DFT results

low-density amorphous structure of InGaZnO4 at 5.53 grams per cubic centimetre, O atom (bonded to 1 In and 2 Ga at 1.85 to 2.19 Å), defect-free, quenched sample 5 by HSE06 on r2SCAN geometries (remark: such values missed their lab check; a learned potential made the glass) → quadrupole coupling C_Q of ¹⁷O 5.54 MHz